{"compound": "gaseous RuF2Cl", "system": "name: chlorodifluororuthenium", "method": "binary-encounter-Bethe (BEB) theory on G0W0 levels//ωB97X-D3(BJ)", "remark": "not checked against measurements", "total electron-impact ionization cross section at the peak [Å²]": 10.8, "electron energy at the ionization cross section maximum [eV]": 90}